{"compound": "BaCaSiS4", "space_group": "P2_1/m", "system": "(0 0 1) surface, Ba termination above S", "method": "r2SCAN+rVV10", "tensile surface stress averaged over directions [N/m]": 0.3}
{"compound": "Cs3NaPt2(CN)8·3H2O", "space_group": "C2/c", "system": "(11-1) surface, ending in N over C, NH, Cs (out of CsC), C, H, Pt (out of PtN), half a plane of C2O2, N (out of PtN), C (out of CsC), Cs, N and H", "method": "r2SCAN+rVV10", "tensile surface stress averaged over directions [N/m]": 0.2}
{"compound": "TaMn2B4", "space_group": "Immm", "system": "(0 0 1) surface, Mn termination above B", "method": "r²SCAN", "tensile surface stress averaged over directions [N/m]": -0.7}
{"compound": "Ni4PdAlP", "space_group": "P4/mmm", "system": "(1 0 0) surface, a half-occupied layer of Ni2Al termination above Ni2PdP", "method": "r²SCAN", "tensile surface stress averaged over directions [N/m]": 1.1}
{"compound": "simple cubic Bi", "space_group": "Pm-3m", "system": "(1 1 0) surface, a half-occupied layer of Bi termination above Bi", "method": "r2SCAN+rVV10", "tensile surface stress averaged over directions [N/m]": 0.2}
{"compound": "SrGa3(BO3)4", "space_group": "R32", "system": "(01-12) surface, GaB termination above 2 O", "method": "r²SCAN", "tensile surface stress averaged over directions [N/m]": 2.0}
{"compound": "Zr4NbC5", "space_group": "I4/mmm", "system": "(1 0 1) surface, a half-occupied layer of C termination above Zr, C, Zr, C and Nb", "method": "r²SCAN", "tensile surface stress averaged over directions [N/m]": 0.2}
{"compound": "ThTe2I2", "space_group": "C2/m", "system": "(1 1 0) surface, I termination above Te", "method": "r2SCAN+rVV10", "tensile surface stress averaged over directions [N/m]": 0.1}
{"compound": "Sc4S", "space_group": "R-3m", "system": "(0001) surface, Sc termination above Sc and S", "method": "r²SCAN", "tensile surface stress averaged over directions [N/m]": 0.6}
{"compound": "skutterudite IrAs3", "system": "(3 1 0) surface, a half-occupied layer of Ir termination above As", "method": "r²SCAN", "tensile surface stress averaged over directions [N/m]": -0.1}
{"compound": "ζ-Nb2O5", "system": "(1 1 1) surface, O termination above O and O", "method": "r²SCAN", "tensile surface stress averaged over directions [N/m]": 1.5}
{"compound": "Mo2NiB2", "space_group": "Immm", "system": "(1 1 2) surface, B termination above Mo", "method": "r²SCAN", "tensile surface stress averaged over directions [N/m]": 3.9}